Meep, on r2SCAN with the gap of HSE06 predicts that orthorhombic perovskite BaUO3 has a wire grid polarizer contrast ratio at 248 nm of 3.8 dB and an optical transmission through the wire-grid polarizer (WGP) at 248 nm of 84 %.

r²SCAN predicts that ScIn3S6 in I41/amd has a net spin moment of 0.00 μB per atom.

r²SCAN predicts that rock-salt ZnO in Fm-3m has a net spin moment of 0.00 μB per atom. In experiments on ZnO (P63mc), the saturation moment per atom is 0.0045 μB (298 K, defect-induced magnetism, 480 nm thick film, maximum versus thickness; bulk is diamagnetic, SQUID magnetometry).

r²SCAN gives Nb1 Ti3 in Pmmn a G-modulus of 29 GPa and a tensile modulus of 80 GPa.

r2SCAN+U gives scheelite-type NaCeMo2O8 in I-4 a heat of formation of -2.52 eV per atom.

r²SCAN predicts that Sc6ZrS8 in Fm-3m has a line resistivity at 8 nm linewidth and 300 K (square cross-section, r2SCAN with any spin-orbit coupling correction) of 66.8 μΩ·cm, an electron Drude lifetime τD at room temperature from r2SCAN, with spin–orbit correction if any of 4.0 fs, a r2SCAN Ziman electron-phonon resistivity at 77 K, SOC-corrected where applicable of 10.39 μΩ·cm, an ωp (r2SCAN + SOC correction, if any) of 4.53 eV, a relative temperature coefficient of the electron-phonon resistivity, d(ln ρ)/dT, at room temperature of 0.358 % per K and a ρ_max/ρ_min over directions (r2SCAN, SOC-corrected where applicable) of 1.00.

anisotropic Eliashberg theory in r2SCAN predicts that Ba1 Cu1 Ga1 in P213 has a r2SCAN superconducting critical temperature from the anisotropic Eliashberg equations with any spin–orbit coupling (SOC) correction applied of 0.0 K.

r²SCAN predicts that O6 Pb1 Ti2 in C2/m has a G-modulus of 65 GPa and a tensile modulus of 173 GPa.